Simulation summary

- Zn16Ge15Sb32Po in P-4, shells: Sb 5p: PBEsol-1/2 on Sb 5p Eg (PBEsol-1/2, Sb 5p corrected) 0.11 eV